First-principles data

When CrCu3 (space group Pm-3m) is calculated with WC (remark: not the ground state), the E_f is 0.3 eV per atom.
We ran BEEF-vdW on Ti2Zr2O (space group P4/mmm) and found that its E_f is -1.1 eV per atom.
When Ag3Cu3Al (space group R3m) is calculated with GGA-PBEsol, the E_f is 0.0 eV per atom.
We ran TPSS on HfMo4Ta3 (space group P4/mmm) (remark: doubtful: it includes the strain energy of another functional's geometry) and found that its E_f is -0.1 eV per atom.
When Mg2SiTe4 (space group I-42m) is calculated with optPBE-vdW, the E_f is -0.5 eV per atom.
We ran LDA on LaRhSi2 (space group Cmcm) (remark: doubtful: it includes the strain energy of another functional's geometry) and found that its E_f is -1.0 eV per atom.
We ran r2SCAN+D3(BJ) on HfTiTe4 (space group C2/m) and found that its E_f is -0.9 eV per atom.
We ran PET-OMat-S (machine-learned potential) on Cl5Cs2Tl (space group I4mm) and found that its E_f is -1.6 eV per atom.